| crystal | theory | result |
|---|---|---|
| addition reaction Mo((CH₃)₃CN)2(N(CH₃)₂)2 + SiH₄ → Mo((CH₃)₃CNH)((CH₃)₃CN)(N(CH₃)₂)2(SiH₃) in the gas phase | ωB97X-D3(BJ) | Hirshfeld charge on the Mo in the product 0.68 e |
| gas-phase oxidative addition Mo(EtCp)2 + SiH4 → MoH(EtCp)2(SiH3) | ωB97X-D3(BJ) | Hirshfeld charge on the Mo in the product 0.32 e |
| gas-phase addition Mo((CH3)3CN)2Cl2 + Si2H6 → Mo(SiH3NC(CH3)3)((CH3)3CN)(SiH3)Cl2 | ωB97X-D3(BJ) | Hirshfeld charge on the Mo in the product 0.61 e; Hirshfeld charge on the Si at the reaction site in the product 0.34 e |
| gas-phase insertion MoHCp(CO)3 + SiCl2 → Mo(SiHCl2)Cp(CO)3 | ωB97X-D3(BJ) | Hirshfeld charge on the Mo in the product 0.28 e; Hirshfeld charge on the Si in the product 0.18 e |